{"compound": "PbTiO3", "space_group": "Pcca", "method": "r²SCAN", "G-modulus [GPa]": 20, "Young modulus [GPa]": 52, "experiment": "PbTiO3 (P4mm): Young's modulus = 81 GPa (298 K)"}
{"compound": "FeCoBa4N4", "space_group": "Cm", "method": "HSE06", "V/N [Å^3/atom]": 21.3}
{"compound": "MgFe2Ni3Sb3", "space_group": "P63mc", "method": "r2SCAN+DMFT at 600 K with a fixed double counting, paramagnetic", "calculated paramagnetic-phase band gap from dynamical mean-field theory [eV]": 0.0, "maximum root-mean-square z component of the instantaneous local moment in DMFT [μ_B]": 2.85, "largest PM-state long-lived site magnetic moment along one axis calculated with DMFT [μ_B]": 2.71}
{"compound": "HfMoO4", "space_group": "I41/a", "method": "r2SCAN+U", "calculated smallest direct band-gap energy Eg,dir [eV]": 3.30}
{"compound": "GaSiAsO5", "space_group": "Cmcm", "method": "r2SCAN+rVV10", "calculated bandgap [eV]": 4.35}
{"compound": "wolframite-type indium vanadate", "space_group": "P2/c", "method": "HSE06", "calculated bandgap [eV]": 3.04}
{"compound": "TiInMn2Te5", "space_group": "P3", "method": "r2SCAN+rVV10", "V/N [Å^3/atom]": 30.6}
{"compound": "V5W2B4C5", "space_group": "P-6m2", "system": "no spin", "method": "r²SCAN", "E_form [eV/atom]": -0.51}